Simulation summary

CdHe2HfF6 (space group Fm-3m), on the lattice of CdHe2TiF6
functional: DFT-PBEsol
lowest optical phonon frequency at Γ (imaginary shown as negative): -96.84 cm^-1
average electronic part of the relative permittivity: 2.173
static refractive index n(0) averaged over directions: 1.474
birefringence Δn (ne − no): 0.000

Sb₄AlNAs₄ (space group I4̄, no. 82)
functional: DFT-r2SCAN
lowest optical phonon frequency at Γ (imaginary shown as negative): 58.80 cm^-1

Mg₂Pd₃Sb (space group P3̄m1, no. 164), biaxially strained by -2.4% in the (0001) plane
functional: DFT-r2SCAN
lowest optical phonon frequency at Γ (imaginary shown as negative): 78.11 cm^-1

MoSi (space group P213), on the lattice of VSi
functional: DFT-HSE06
lowest optical phonon frequency at Γ (imaginary shown as negative): 118.6 cm^-1

calcium indate (CaIn₂O₄) (space group Fd3̄m, no. 227), biaxially strained by -2.4% in the (001) plane
functional: DFT-r2SCAN
lowest optical phonon frequency at Γ (imaginary shown as negative): 89.14 cm^-1

MgZn₃STe₃ (space group R3m, no. 160)
functional: PET-MAD-S 1.6 (machine-learned potential)
lowest optical phonon frequency at Γ (imaginary shown as negative): 61.02 cm^-1

Tl₄H₃F (space group I4/mmm, no. 139), in the unit cell of K₄H₃F
functional: DFT-PBEsol
lowest optical phonon frequency at Γ (imaginary shown as negative): -703.7 cm^-1

MgPb3SnSe5 (space group R3m)
functional: DFT-PBEsol
lowest optical phonon frequency at Γ (imaginary shown as negative): 34.77 cm^-1

BaRuSb (space group P4/nmm, no. 129)
functional: DFT-PBEsol
lowest optical phonon frequency at Γ (imaginary shown as negative): 76.70 cm^-1

TiSi2-type RuAl₂, biaxially strained by -3% in the (001) plane
functional: PET-MAD-S 1.6 (machine-learned potential)
lowest optical phonon frequency at Γ (imaginary shown as negative): 138.6 cm^-1

MgYSn₂ (space group P4/mmm, no. 123), [001], [110] shear strain component = +1.5%
functional: DFT-HSE06
lowest optical phonon frequency at Γ (imaginary shown as negative): 84.91 cm^-1

MgLa2Y (space group P4/mmm)
functional: PET-OMAD-S (machine-learned potential)
remark: doubtful: it relaxed to a cell whose proportions differ from the given one's by over 8%
lowest optical phonon frequency at Γ (imaginary shown as negative): -81.66 cm^-1